Relaxed structures from a DFT study of these cases:
- isopropoxodimethylaluminium adsorbed on a disordered RuO2 layer on Ru(0001), with 3.8 OH per nm² (a model of ruthenium's native oxide)
- the reaction AlMe2(OiPr) → AlMe(OiPr)* + Me* (AlMe2(OiPr) = isopropoxodimethylaluminium) on a disordered RuO2 layer on Ru(0001), with 3.8 OH per nm² (a model of ruthenium's native oxide)
- the reaction AlMe2(OiPr) → C5H12AlO* + H* (by C-H scission; AlMe2(OiPr) = isopropoxodimethylaluminium) on a disordered RuO2 layer on Ru(0001), with 3.8 OH per nm² (a model of ruthenium's native oxide)

They can include metastable forms and reference structures, such as a clean host or a free molecule. Learned potentials proposed many of the starting structures, and made any amorphous part.

A slab (AlC5H19O36Ru91, net moment 3.3 μB), relaxed in r2SCAN+rVV10 with the first 25 atoms held:
152
Lattice="13.485 0 0 -6.7425 11.6784 0 0 0 32.5" pbc="T T F"
Ru 1.348 0.779 6
Ru 4.045 0.779 6
Ru 6.742 0.779 6
Ru 9.44 0.779 6
Ru 12.136 0.779 6
Ru 0 3.114 6
Ru 2.697 3.114 6
Ru 5.394 3.114 6
Ru 8.091 3.114 6
Ru 10.788 3.114 6
Ru -1.348 5.45 6
Ru 1.348 5.45 6
Ru 4.045 5.45 6
Ru 6.742 5.45 6
Ru 9.44 5.45 6
Ru -2.697 7.786 6
Ru 0 7.786 6
Ru 2.697 7.786 6
Ru 5.394 7.786 6
Ru 8.091 7.786 6
Ru -4.045 10.121 6
Ru -1.348 10.121 6
Ru 1.348 10.121 6
Ru 4.045 10.121 6
Ru 6.742 10.121 6
Ru 5.383 1.562 8.028
Ru 1.335 3.902 8.027
Ru 4.035 3.902 8.038
Ru 9.431 3.88 8.016
Ru -2.679 6.224 8.024
Ru -0.019 6.246 8.037
Ru -4.044 8.541 8.044
Ru 1.353 8.573 8.044
Ru 6.744 8.554 8.018
Ru -5.375 10.917 8.031
Ru -2.703 10.889 8.032
Ru 0.006 1.54 8.069
Ru 8.098 1.549 8.065
Ru 10.781 1.547 8.071
Ru 2.666 1.563 8.068
Ru -1.36 3.899 8.058
Ru 6.745 3.88 8.059
Ru 2.727 6.238 8.052
Ru 5.409 6.209 8.076
Ru 8.075 6.238 8.056
Ru -1.347 8.564 8.05
Ru 4.075 8.588 8.07
Ru 0.001 10.894 8.062
Ru 2.715 10.889 8.093
Ru 5.392 10.915 8.065
Ru 9.441 5.418 10.037
Ru 1.345 5.531 10.034
Ru 6.826 10.24 10.046
Ru 6.679 0.754 10.107
Ru 4.032 0.869 10.102
Ru 5.394 3.086 10.105
Ru 8.094 3.053 10.116
Ru 10.742 3.093 10.057
Ru -0.035 3.19 10.076
Ru 2.595 3.166 10.123
Ru 6.775 5.356 10.142
Ru -2.694 7.732 10.092
Ru -0.012 7.806 10.129
Ru 2.77 7.797 10.104
Ru 8.163 7.78 10.141
Ru -3.983 10.06 10.099
Ru -1.301 10.13 10.142
Ru 1.308 0.832 10.225
Ru 9.432 0.841 10.199
Ru 12.164 0.813 10.174
Ru -1.302 5.443 10.179
Ru 4.1 5.459 10.161
Ru 5.431 7.694 10.154
Ru 1.251 10.041 10.158
Ru 4.255 10.057 10.275
O 2.615 10.78 11.391
O -0.605 4.273 11.781
O -2.781 9.85 11.824
O 9.514 5.088 11.949
O 6.547 0.565 12.025
O 3.994 1.332 11.975
O 8.838 2.183 11.958
O 1.202 6.089 12.008
O 2.234 3.489 12.094
O 5.708 7.396 12.077
O 2.951 7.99 12.069
O 1.316 1.048 12.248
O 11.907 1.131 12.202
O 8.426 7.633 12.159
O 5.113 9.982 12.187
Ru 4.102 3.289 12.317
O 6.879 4.813 12.261
Ru 6.835 8.945 12.251
Ru -3.9 11.52 12.335
O 4.154 5.307 12.381
Ru 6.554 11.396 12.351
Ru 6.829 2.458 12.468
Ru -3.028 8.006 12.641
Ru -2.148 5.474 12.731
Ru -0.3 7.496 12.677
Ru 1.677 9.406 12.734
Ru -0.868 10.413 12.738
O -5.375 10.283 12.86
Ru 0.857 4.547 13.157
Ru 8.257 5.833 13.261
Ru 2.676 6.461 13.26
O 10.987 3.658 13.353
Ru 5.792 6.009 13.443
O 5.276 2.728 13.614
O -1.467 8.685 13.586
Ru 12.069 2.076 13.841
Ru 9.298 2.749 13.786
O -0.536 5.824 13.798
O -3.401 6.503 13.839
O 1.27 7.843 13.849
H 3.989 9.489 13.774
O 0.625 10.587 13.821
O -2.461 11.268 13.859
H 4.56 0.491 14.093
H 7.675 0.741 14.124
O 0.118 3.016 14.062
O 7.614 1.715 14.235
C 3.077 9.903 14.22
O 12.976 0.294 14.336
O 8.391 4.244 14.373
O 4.291 7.016 14.364
H 3.208 10.976 14.357
O 7.185 6.888 14.45
O 2.328 4.879 14.564
H 5.504 3.82 14.726
H 5.78 11.242 14.807
O 10.521 1.864 14.886
O 5.824 4.691 15.089
H -4.996 8.856 15.112
H 2.625 9.467 15.119
H 6.776 4.516 15.246
O 5.863 9.397 15.317
H 1.966 5.182 15.407
Al 4.449 8.389 15.446
H -5.187 10.594 15.424
C -5.257 9.599 15.867
C 6.831 9.353 16.397
H -4.534 9.528 16.682
H 6.804 8.348 16.843
H 2.638 7.545 17.014
H 6.495 11.386 17.025
C 3.569 8.102 17.154
C 6.452 10.381 17.452
H 3.317 9.029 17.674
H 4.197 7.511 17.827
H 5.445 10.205 17.834
H 7.148 10.339 18.292

A slab (AlC5H19O36Ru91, net moment 3.4 μB), relaxed in r2SCAN+rVV10 with the first 25 atoms held:
152
Lattice="13.485 0 0 -6.7425 11.6784 0 0 0 32.5" pbc="T T F"
Ru 1.348 0.779 6
Ru 4.045 0.779 6
Ru 6.742 0.779 6
Ru 9.44 0.779 6
Ru 12.136 0.779 6
Ru 0 3.114 6
Ru 2.697 3.114 6
Ru 5.394 3.114 6
Ru 8.091 3.114 6
Ru 10.788 3.114 6
Ru -1.348 5.45 6
Ru 1.348 5.45 6
Ru 4.045 5.45 6
Ru 6.742 5.45 6
Ru 9.44 5.45 6
Ru -2.697 7.786 6
Ru 0 7.786 6
Ru 2.697 7.786 6
Ru 5.394 7.786 6
Ru 8.091 7.786 6
Ru -4.045 10.121 6
Ru -1.348 10.121 6
Ru 1.348 10.121 6
Ru 4.045 10.121 6
Ru 6.742 10.121 6
Ru 5.389 1.559 8.028
Ru 1.339 3.899 8.03
Ru 4.038 3.901 8.04
Ru 6.736 3.886 8.03
Ru 9.429 3.885 8.02
Ru -2.679 6.219 8.033
Ru -0.022 6.241 8.041
Ru 2.729 6.234 8.05
Ru -4.041 8.544 8.04
Ru -1.342 8.569 8.049
Ru 1.354 8.566 8.035
Ru 6.746 8.556 8.017
Ru -5.373 10.917 8.036
Ru -2.703 10.887 8.039
Ru 0.009 1.541 8.071
Ru 8.098 1.55 8.066
Ru 10.78 1.539 8.069
Ru 2.671 1.563 8.072
Ru -1.356 3.898 8.058
Ru 5.412 6.215 8.071
Ru 8.083 6.235 8.059
Ru 4.077 8.594 8.069
Ru -0.002 10.89 8.059
Ru 2.713 10.881 8.093
Ru 5.388 10.916 8.07
Ru 1.348 5.522 10.034
Ru 6.685 0.746 10.111
Ru 4.047 0.864 10.107
Ru 8.115 3.046 10.122
Ru 5.378 3.092 10.095
Ru 10.739 3.088 10.055
Ru -0.03 3.181 10.077
Ru 2.618 3.164 10.129
Ru 6.784 5.355 10.133
Ru 9.447 5.41 10.061
Ru -2.686 7.733 10.088
Ru 5.437 7.702 10.149
Ru -0.006 7.792 10.118
Ru 2.776 7.789 10.096
Ru 8.168 7.781 10.128
Ru 1.252 10.025 10.148
Ru -3.99 10.06 10.106
Ru 6.824 10.245 10.052
Ru 1.312 0.829 10.229
Ru 12.178 0.822 10.17
Ru 9.425 0.856 10.211
Ru -1.3 5.444 10.208
Ru 4.106 5.456 10.154
Ru -1.301 10.127 10.164
Ru 4.247 10.066 10.282
O 2.6 10.764 11.389
O 8.878 2.261 11.801
O -0.682 4.236 11.801
O -2.726 9.876 11.817
O 6.603 0.569 12.042
O 4.026 1.304 11.989
O 9.559 5.05 11.999
O 1.204 6.02 12.006
O 2.26 3.46 12.1
O 5.69 7.419 12.062
O 8.447 7.662 12.135
O 2.988 7.933 12.066
O 12.028 1.25 12.157
O 6.898 4.866 12.228
Ru 6.826 8.964 12.239
O 5.091 10.015 12.22
O 1.334 1.045 12.254
Ru 4.134 3.253 12.345
Ru 6.535 11.438 12.348
Ru -3.899 11.51 12.347
O 4.169 5.279 12.377
Ru 6.948 2.429 12.451
Ru -2.988 8.023 12.614
Ru -0.244 7.444 12.663
Ru 1.699 9.358 12.668
Ru -2.139 5.488 12.767
Ru -0.797 10.446 12.794
O -5.409 10.297 12.889
Ru 0.842 4.458 13.163
Ru 8.257 5.878 13.227
Ru 2.683 6.423 13.239
Ru 5.799 6.034 13.425
O -1.404 8.681 13.543
O 5.417 2.766 13.552
O -0.485 5.821 13.801
O -3.405 6.562 13.831
O 1.308 7.809 13.809
O 0.775 10.543 13.79
Ru 11.918 2.089 13.929
O 11.109 3.881 13.878
O -2.446 11.236 13.872
O 0.136 2.934 13.975
H 7.898 0.771 14.131
H 4.543 0.445 14.18
O 10.332 1.039 14.211
O 7.775 1.738 14.22
Ru 9.544 2.728 14.158
O 12.887 0.29 14.349
O 8.331 4.282 14.438
O 4.294 7.012 14.388
O 7.192 6.972 14.377
O 2.321 4.831 14.556
H 5.458 11.383 14.698
H 5.399 3.963 14.807
O 5.743 4.833 15.087
H 4.253 6.641 15.281
H 1.91 5.114 15.383
H 5.782 1.816 15.732
Al 7.319 4.499 15.972
C 10.072 2.856 16.145
H 11.1 2.479 16.271
H 10.052 3.91 16.418
H 7.636 0.47 16.627
H 8.875 6.463 16.588
H 9.375 2.261 16.731
C 6.104 1.983 16.775
O 7.025 3.041 16.824
C 8.063 5.923 17.079
H 4.398 3.231 17.232
H -0.657 11.538 17.222
C 6.776 0.706 17.255
H 7.306 6.666 17.344
H 4.141 1.511 17.574
C 4.873 2.321 17.606
H 8.446 5.501 18.013
H 7.123 0.834 18.284
H 5.162 2.491 18.646

A slab (AlC5H19O36Ru91, net moment 2.4 μB), relaxed in r2SCAN+rVV10 with the first 25 atoms held:
152
Lattice="13.485 0 0 -6.7425 11.6784 0 0 0 32.5" pbc="T T F"
Ru 1.348 0.779 6
Ru 4.045 0.779 6
Ru 6.742 0.779 6
Ru 9.44 0.779 6
Ru 12.136 0.779 6
Ru 0 3.114 6
Ru 2.697 3.114 6
Ru 5.394 3.114 6
Ru 8.091 3.114 6
Ru 10.788 3.114 6
Ru -1.348 5.45 6
Ru 1.348 5.45 6
Ru 4.045 5.45 6
Ru 6.742 5.45 6
Ru 9.44 5.45 6
Ru -2.697 7.786 6
Ru 0 7.786 6
Ru 2.697 7.786 6
Ru 5.394 7.786 6
Ru 8.091 7.786 6
Ru -4.045 10.121 6
Ru -1.348 10.121 6
Ru 1.348 10.121 6
Ru 4.045 10.121 6
Ru 6.742 10.121 6
Ru 5.382 1.561 8.031
Ru 1.348 3.894 8.023
Ru 9.433 3.885 8.01
Ru -2.677 6.235 8.028
Ru -0.014 6.248 8.028
Ru 2.735 6.237 8.048
Ru -4.036 8.545 8.035
Ru 1.356 8.575 8.033
Ru 6.746 8.558 8.011
Ru -5.37 10.912 8.039
Ru 0.013 1.537 8.058
Ru 2.674 1.562 8.078
Ru 8.1 1.55 8.06
Ru 10.784 1.554 8.061
Ru -1.355 3.897 8.051
Ru 4.04 3.899 8.051
Ru 6.746 3.881 8.06
Ru 5.411 6.205 8.07
Ru 8.075 6.243 8.056
Ru -1.348 8.581 8.081
Ru 4.074 8.585 8.063
Ru -2.7 10.892 8.057
Ru -0.025 10.882 8.069
Ru 2.706 10.891 8.095
Ru 5.385 10.919 8.054
Ru 10.746 3.108 10.05
Ru 9.445 5.434 10.029
Ru 1.353 5.517 10.017
Ru 6.702 0.752 10.098
Ru 4.04 0.853 10.122
Ru 5.397 3.078 10.12
Ru 8.098 3.059 10.104
Ru -0.019 3.194 10.06
Ru 2.619 3.154 10.148
Ru 6.781 5.365 10.146
Ru 5.438 7.689 10.135
Ru -2.673 7.782 10.136
Ru 0.011 7.799 10.116
Ru 2.794 7.778 10.108
Ru 8.185 7.8 10.132
Ru -4.056 10.112 10.102
Ru 6.795 10.254 10.053
Ru 1.323 0.799 10.206
Ru 12.165 0.821 10.166
Ru 9.441 0.865 10.178
Ru -1.288 5.431 10.154
Ru 4.11 5.44 10.157
Ru 1.24 10.037 10.154
Ru 4.244 10.038 10.246
Ru -1.357 10.102 10.244
O 2.656 10.791 11.316
O -0.542 4.217 11.752
O 8.929 2.265 11.945
O 9.531 5.173 11.941
O 6.719 0.607 12.03
O 4.023 1.204 12.045
O 1.279 6 11.991
O 5.715 7.349 12.028
O 2.276 3.396 12.13
O 3.109 7.836 12.074
O 8.492 7.767 12.119
O -2.366 10.23 12.123
O 1.172 1.013 12.208
O 11.8 1.136 12.159
Ru 6.78 8.925 12.226
O 4.995 9.916 12.212
O 6.945 4.82 12.294
Ru 4.15 3.18 12.373
O 4.22 5.197 12.423
Ru 6.4 11.358 12.358
Ru -3.997 11.522 12.377
Ru 6.912 2.516 12.466
Ru -0.126 7.448 12.624
Ru 1.89 9.278 12.585
Ru -2.123 5.565 12.655
Ru -2.87 8.265 12.671
Ru -0.448 10.478 12.802
O -5.532 10.288 12.913
Ru 0.874 4.494 13.159
Ru 8.294 5.961 13.231
O 11.028 3.78 13.328
Ru 2.741 6.358 13.267
Ru 5.834 5.978 13.487
O 5.39 2.72 13.589
O -1.179 8.713 13.556
O -0.495 5.832 13.742
O -3.31 6.665 13.712
O 1.199 10.556 13.741
Ru 12 2.118 13.788
Ru 9.336 2.896 13.77
O 1.422 7.772 13.788
O 0.078 2.997 14.036
H 7.911 0.835 14.119
O 7.709 1.787 14.239
O 12.614 0.225 14.332
O 7.145 7.118 14.293
H 5.666 0.64 14.413
O 8.483 4.407 14.352
O 4.318 6.939 14.449
O -1.225 11.359 14.435
O 2.933 0.123 14.494
H 1.154 1.123 14.498
O 2.248 4.908 14.647
H 5.095 11.411 14.631
H -3.933 8.824 14.694
O 10.517 2.012 14.908
O 5.753 4.821 14.995
H 3.011 2.679 15.107
H 6.53 4.242 15.055
C 1.895 0.831 15.228
H 4.28 6.532 15.327
H 1.791 5.288 15.41
Al -2.604 10.893 15.536
C -3.286 9.056 15.563
H -2.573 8.241 15.681
C 2.48 2.084 15.849
H -5.849 10.679 15.799
H 1.667 2.696 16.246
C -5.488 11.597 16.26
H -3.994 8.986 16.399
H 0.404 0.432 16.712
H 3.166 1.85 16.662
H 5.217 0.958 17.142
H -4.788 11.348 17.062
C -1.984 11.648 17.241
H -1.193 10.977 17.601
H 4.015 0.03 18.039

A slab (AlC5H19O36Ru91, net moment 5.3 μB), relaxed in r2SCAN+rVV10 with the first 25 atoms held:
152
Lattice="13.485 0 0 -6.7425 11.6784 0 0 0 32.5" pbc="T T F"
Ru 1.348 0.779 6
Ru 4.045 0.779 6
Ru 6.742 0.779 6
Ru 9.44 0.779 6
Ru 12.136 0.779 6
Ru 0 3.114 6
Ru 2.697 3.114 6
Ru 5.394 3.114 6
Ru 8.091 3.114 6
Ru 10.788 3.114 6
Ru -1.348 5.45 6
Ru 1.348 5.45 6
Ru 4.045 5.45 6
Ru 6.742 5.45 6
Ru 9.44 5.45 6
Ru -2.697 7.786 6
Ru 0 7.786 6
Ru 2.697 7.786 6
Ru 5.394 7.786 6
Ru 8.091 7.786 6
Ru -4.045 10.121 6
Ru -1.348 10.121 6
Ru 1.348 10.121 6
Ru 4.045 10.121 6
Ru 6.742 10.121 6
Ru 5.389 1.56 8.029
Ru 1.339 3.899 8.029
Ru 4.038 3.901 8.039
Ru 6.735 3.887 8.03
Ru 9.43 3.886 8.019
Ru -2.679 6.22 8.032
Ru -0.023 6.241 8.041
Ru -4.042 8.544 8.041
Ru -1.343 8.57 8.048
Ru 1.354 8.566 8.035
Ru 6.746 8.556 8.016
Ru -5.373 10.917 8.035
Ru -2.702 10.887 8.04
Ru 0.009 1.542 8.072
Ru 8.098 1.549 8.066
Ru 10.781 1.538 8.071
Ru 2.671 1.564 8.072
Ru -1.356 3.897 8.06
Ru 2.729 6.235 8.051
Ru 5.412 6.214 8.072
Ru 8.083 6.235 8.059
Ru 4.077 8.592 8.068
Ru -0.002 10.891 8.059
Ru 2.714 10.882 8.092
Ru 5.39 10.914 8.067
Ru 1.346 5.523 10.034
Ru 6.687 0.747 10.113
Ru 4.047 0.864 10.105
Ru 8.114 3.048 10.119
Ru 5.382 3.091 10.098
Ru 10.736 3.088 10.055
Ru -0.029 3.183 10.079
Ru 2.617 3.164 10.131
Ru 6.784 5.354 10.133
Ru 9.447 5.413 10.06
Ru -2.687 7.734 10.088
Ru -0.009 7.793 10.117
Ru 2.777 7.791 10.096
Ru 8.167 7.781 10.13
Ru 1.252 10.026 10.147
Ru -3.989 10.061 10.107
Ru 6.826 10.244 10.052
Ru 1.315 0.829 10.224
Ru 12.179 0.825 10.174
Ru 9.424 0.858 10.211
Ru -1.3 5.446 10.207
Ru 4.106 5.455 10.154
Ru 5.436 7.7 10.15
Ru -1.301 10.129 10.164
Ru 4.249 10.063 10.28
O 2.602 10.765 11.386
O 8.887 2.269 11.797
O -0.684 4.243 11.797
O -2.732 9.873 11.819
O 6.612 0.575 12.043
O 4.024 1.3 11.988
O 9.558 5.059 11.996
O 1.197 6.032 12.003
O 12.003 1.212 12.143
O 2.255 3.456 12.1
O 5.692 7.411 12.061
O 8.448 7.655 12.138
O 2.992 7.942 12.066
O 6.902 4.855 12.232
Ru 6.826 8.957 12.239
O 5.089 10.001 12.219
O 1.326 1.039 12.25
Ru 4.128 3.251 12.341
Ru 6.528 11.425 12.35
Ru 6.95 2.444 12.444
O 4.167 5.279 12.375
Ru -3.904 11.51 12.351
Ru -2.989 8.023 12.619
Ru -0.249 7.454 12.666
Ru 1.699 9.363 12.666
Ru -2.14 5.497 12.771
Ru -0.799 10.448 12.793
O -5.413 10.292 12.899
Ru 0.846 4.466 13.156
Ru 8.258 5.871 13.235
Ru 2.681 6.426 13.233
Ru 5.797 6.027 13.425
O 5.417 2.765 13.545
O -1.408 8.687 13.551
O 11.083 3.869 13.839
O -0.488 5.831 13.801
O -3.407 6.563 13.838
O 1.31 7.812 13.806
O 0.772 10.545 13.79
Ru 11.904 2.092 13.91
O -2.448 11.238 13.872
O 0.114 2.968 13.992
H 7.897 0.772 14.121
H 4.541 0.447 14.178
O 10.313 1.006 14.167
O 7.781 1.74 14.219
Ru 9.548 2.708 14.154
O 12.888 0.307 14.347
O 8.325 4.273 14.442
O 4.295 7.008 14.384
O 7.19 6.965 14.381
O 2.317 4.839 14.553
H 5.467 11.4 14.71
H 5.392 3.956 14.802
O 5.733 4.826 15.087
H 4.251 6.632 15.275
H 1.901 5.125 15.378
H 5.704 1.852 15.761
Al 7.309 4.493 15.972
C 10.036 2.836 16.157
H 10.991 2.326 16.334
H 10.129 3.895 16.393
H 7.588 0.462 16.553
H 8.848 6.468 16.61
H 9.235 2.356 16.717
C 6.077 1.988 16.792
O 7.013 3.033 16.824
C 8.04 5.912 17.092
C 6.746 0.688 17.21
H -0.698 11.53 17.165
H 4.419 3.253 17.364
H 7.275 6.643 17.368
H 4.146 1.529 17.676
C 4.894 2.325 17.69
H 8.425 5.479 18.021
H 7.121 0.775 18.233
H 5.239 2.462 18.717

A slab (AlC5H19O36Ru91, net moment 2.6 μB), relaxed in r2SCAN+rVV10 with the first 25 atoms held:
152
Lattice="13.485 0 0 -6.7425 11.6784 0 0 0 32.5" pbc="T T F"
Ru 1.348 0.779 6
Ru 4.045 0.779 6
Ru 6.742 0.779 6
Ru 9.44 0.779 6
Ru 12.136 0.779 6
Ru 0 3.114 6
Ru 2.697 3.114 6
Ru 5.394 3.114 6
Ru 8.091 3.114 6
Ru 10.788 3.114 6
Ru -1.348 5.45 6
Ru 1.348 5.45 6
Ru 4.045 5.45 6
Ru 6.742 5.45 6
Ru 9.44 5.45 6
Ru -2.697 7.786 6
Ru 0 7.786 6
Ru 2.697 7.786 6
Ru 5.394 7.786 6
Ru 8.091 7.786 6
Ru -4.045 10.121 6
Ru -1.348 10.121 6
Ru 1.348 10.121 6
Ru 4.045 10.121 6
Ru 6.742 10.121 6
Ru 5.384 1.559 8.029
Ru 1.348 3.895 8.025
Ru 9.431 3.884 8.009
Ru -2.678 6.237 8.027
Ru -0.013 6.247 8.026
Ru 2.736 6.237 8.05
Ru -4.042 8.545 8.028
Ru 1.355 8.574 8.036
Ru 6.746 8.556 8.011
Ru -5.374 10.915 8.03
Ru 0.01 1.542 8.058
Ru 8.101 1.548 8.06
Ru 2.677 1.562 8.079
Ru 10.785 1.553 8.063
Ru -1.355 3.897 8.051
Ru 4.041 3.899 8.051
Ru 6.746 3.881 8.059
Ru 5.412 6.204 8.072
Ru 8.075 6.244 8.056
Ru -1.351 8.582 8.081
Ru 4.075 8.585 8.062
Ru -2.697 10.888 8.056
Ru -0.027 10.878 8.076
Ru 2.704 10.888 8.101
Ru 5.385 10.92 8.054
Ru 9.451 5.441 10.027
Ru 1.354 5.521 10.017
Ru 6.797 10.257 10.048
Ru 6.703 0.75 10.101
Ru 4.047 0.85 10.125
Ru 5.407 3.074 10.119
Ru 8.092 3.054 10.1
Ru 10.745 3.108 10.052
Ru -0.019 3.2 10.063
Ru 2.621 3.158 10.149
Ru 6.786 5.362 10.148
Ru 5.441 7.688 10.138
Ru -2.686 7.768 10.113
Ru -0.004 7.796 10.122
Ru 2.801 7.781 10.107
Ru 8.193 7.798 10.145
Ru -4.063 10.123 10.083
Ru 1.321 0.809 10.2
Ru 12.164 0.82 10.171
Ru 9.443 0.865 10.18
Ru -1.297 5.441 10.152
Ru 4.115 5.442 10.158
Ru 1.237 10.032 10.164
Ru 4.251 10.036 10.246
Ru -1.367 10.091 10.278
O 2.663 10.789 11.315
O -0.512 4.243 11.756
O 8.941 2.252 11.934
O 9.568 5.194 11.939
O 6.729 0.602 12.032
O 4.04 1.212 12.043
O 1.3 6.03 11.991
O 5.74 7.341 12.031
O 2.297 3.41 12.133
O 8.511 7.754 12.133
O 3.123 7.855 12.075
O 1.182 1.036 12.197
O 11.816 1.123 12.171
Ru 6.802 8.917 12.224
O 5.017 9.916 12.216
O -2.36 10.217 12.16
O 6.968 4.808 12.297
Ru 6.423 11.354 12.35
Ru -3.992 11.53 12.32
Ru 4.173 3.194 12.364
O 4.246 5.206 12.422
Ru 6.926 2.514 12.47
Ru -0.093 7.463 12.625
Ru 1.91 9.294 12.609
Ru -2.075 5.573 12.66
Ru -2.816 8.245 12.791
Ru -0.431 10.472 12.821
O -5.499 10.301 12.879
Ru 0.91 4.519 13.156
Ru 8.329 5.94 13.238
O 11.046 3.767 13.298
Ru 2.768 6.374 13.269
Ru 5.862 5.969 13.493
O 5.389 2.688 13.6
O -1.112 8.717 13.655
Ru 12.044 2.132 13.776
Ru 9.362 2.874 13.756
O -0.459 5.849 13.752
O -3.264 6.59 13.789
O 1.458 7.789 13.811
O 1.209 10.583 13.759
O 0.103 3.037 14.046
H 7.894 0.835 14.135
H 5.443 0.717 14.229
O 7.725 1.794 14.244
O 12.755 0.273 14.347
O 8.511 4.383 14.349
O 7.177 7.093 14.312
O 4.349 6.934 14.457
H -4.167 9.912 14.508
O -1.248 11.446 14.454
O 2.908 0.259 14.607
C -3.642 8.956 14.594
H 1.355 1.572 14.717
O 2.275 4.914 14.654
H 5.268 11.451 14.705
O 10.559 2.003 14.889
H 6.522 4.191 15.029
O 5.771 4.806 15.001
H -4.403 8.28 14.986
H 3.461 2.793 15.284
H 4.303 6.506 15.325
H -2.799 8.854 15.299
C 2.063 1.129 15.408
H 1.803 5.309 15.4
Al -2.65 10.912 15.392
C 2.928 2.208 16.031
H -5.884 11.122 16.028
C 1.325 0.325 16.466
H 2.305 2.893 16.61
H 3.66 1.77 16.72
H 0.532 0.936 16.902
H 1.997 0.024 17.274
H -1.38 9.921 17.31
C -2.284 10.536 17.252
H -3.087 9.989 17.749
H -2.088 11.443 17.828

A slab (AlC5H19O36Ru91, net moment 5.5 μB), relaxed in r2SCAN+rVV10 with the first 25 atoms held:
152
Lattice="13.485 0 0 -6.7425 11.6784 0 0 0 32.5" pbc="T T F"
Ru 1.348 0.779 6
Ru 4.045 0.779 6
Ru 6.742 0.779 6
Ru 9.44 0.779 6
Ru 12.136 0.779 6
Ru 0 3.114 6
Ru 2.697 3.114 6
Ru 5.394 3.114 6
Ru 8.091 3.114 6
Ru 10.788 3.114 6
Ru -1.348 5.45 6
Ru 1.348 5.45 6
Ru 4.045 5.45 6
Ru 6.742 5.45 6
Ru 9.44 5.45 6
Ru -2.697 7.786 6
Ru 0 7.786 6
Ru 2.697 7.786 6
Ru 5.394 7.786 6
Ru 8.091 7.786 6
Ru -4.045 10.121 6
Ru -1.348 10.121 6
Ru 1.348 10.121 6
Ru 4.045 10.121 6
Ru 6.742 10.121 6
Ru 5.386 1.56 8.037
Ru 1.341 3.896 8.03
Ru 6.747 3.869 8.048
Ru 9.431 3.881 8.015
Ru -2.674 6.225 8.023
Ru -0.026 6.241 8.036
Ru 2.719 6.235 8.045
Ru 5.391 6.229 8.049
Ru 8.089 6.252 8.033
Ru -4.047 8.548 8.046
Ru -1.351 8.57 8.045
Ru 1.35 8.568 8.035
Ru 6.742 8.555 8.021
Ru -5.376 10.916 8.036
Ru -2.706 10.897 8.042
Ru 0.008 1.54 8.068
Ru 8.101 1.541 8.072
Ru 10.778 1.537 8.079
Ru 2.675 1.567 8.08
Ru -1.36 3.9 8.058
Ru 4.041 3.892 8.055
Ru 4.074 8.592 8.078
Ru -0.004 10.892 8.064
Ru 2.71 10.885 8.103
Ru 5.388 10.915 8.073
Ru 9.439 5.42 10.02
Ru 1.331 5.523 10.029
Ru 6.688 0.75 10.117
Ru 4.039 0.874 10.14
Ru 5.422 3.085 10.124
Ru 8.079 3.053 10.113
Ru 10.727 3.092 10.06
Ru -0.033 3.174 10.071
Ru 6.763 5.41 10.052
Ru 4.081 5.465 10.132
Ru -2.704 7.73 10.086
Ru -0.027 7.797 10.11
Ru 2.757 7.788 10.096
Ru 8.146 7.786 10.144
Ru 1.24 10.022 10.149
Ru -3.98 10.061 10.109
Ru -1.31 10.123 10.147
Ru 6.819 10.227 10.052
Ru 1.315 0.824 10.211
Ru 12.175 0.825 10.171
Ru 9.433 0.863 10.236
Ru 2.596 3.159 10.156
Ru -1.317 5.445 10.22
Ru 5.409 7.705 10.168
Ru 4.237 10.067 10.287
O 2.577 10.741 11.402
O -0.689 4.2 11.786
O -2.802 9.802 11.846
O 9.474 5.012 11.921
O 4.024 1.335 12.034
O 8.999 2.093 11.992
O 6.791 5.078 12.015
O 1.125 6.027 11.995
O 6.573 0.559 12.053
O 2.222 3.441 12.108
O 5.529 7.49 12.145
O 2.913 7.924 12.077
O 1.335 1.024 12.233
O 12.03 1.204 12.161
O 8.384 7.619 12.212
O 5.077 10.029 12.228
Ru 4.098 3.294 12.343
O 4.079 5.317 12.308
Ru 6.791 8.96 12.255
Ru 6.538 11.411 12.35
Ru -3.892 11.512 12.354
Ru 7.011 2.381 12.505
Ru -3.04 7.941 12.643
Ru -2.207 5.378 12.737
Ru -0.337 7.414 12.659
Ru 1.63 9.329 12.67
Ru -0.882 10.372 12.769
O -5.399 10.276 12.871
Ru 0.809 4.46 13.148
Ru 8.181 5.82 13.152
Ru 2.594 6.404 13.24
Ru 5.724 6.013 13.331
O 5.492 2.952 13.509
O -1.479 8.637 13.581
O 10.952 3.696 13.732
O -0.581 5.764 13.788
O -3.468 6.424 13.821
O 1.215 7.791 13.82
O 0.688 10.516 13.802
Ru 11.946 2.017 13.944
O 8.044 3.885 13.888
O -2.469 11.23 13.886
Ru 9.503 2.369 13.985
O 0.097 2.948 14.006
H 4.553 0.453 14.111
H 7.761 0.329 14.309
O 10.465 0.803 14.255
O 13.025 0.283 14.38
O 4.216 6.905 14.421
O 7.092 6.586 14.537
O 7.778 1.295 14.572
O 2.243 4.837 14.59
H 7.512 3.874 14.756
H 5.634 11.36 14.769
H 4.122 6.567 15.319
H 1.776 5.157 15.373
H 4.882 3.877 15.699
H 10.451 5.094 15.784
H -1.379 3.21 15.939
O 9.407 2.55 16.05
O 6.861 3.454 16.136
Al 7.72 1.94 16.277
C 5.591 3.912 16.535
C 10.047 4.796 16.751
H 8.994 5.077 16.788
H 11.724 1.755 16.928
C 11.65 2.842 16.871
H 5.673 4.945 16.891
C 10.212 3.307 16.971
H 5.183 3.301 17.348
H -2.903 5.349 17.527
H 1.106 11.441 17.591
H 6.245 0.461 17.75
C 7.31 0.707 17.712
H -1.227 3.271 17.67
H 9.829 3.038 17.966
H 7.576 1.107 18.695
